Simulation summary

Q: What does r2SCAN meta-GGA give for O incorporated on the N sublattice (site 5 of 5) in Hf₆Zr₂CN₇ (#47) (1/14 substitution)?
A: The average DOS within approximately ±0.4 eV of the Fermi level is 0.282 states/eV per atom.